DFT results

formula & symmetry & system & method & remark & isotropic ⁶⁹Ga hyperfine coupling a [MHz] & axial ⁶⁹Ga hyperfine coupling b (A∥ = a + 2b) [MHz] \\
\hline
wurtzite GaN & P63mc & vacancy of Ga, charge -2, spin 1/2, about Cs symmetry, nucleus: Ga with 4 N at 1.95 to 1.96 Å, 3.49 Å from the atom with the most spin & r2SCAN on HSE06 geometries & the isotropic part lacks core polarization; in a test radical the isotropic part was over 25% off the all-electron value & -8.65 & 0.49 \\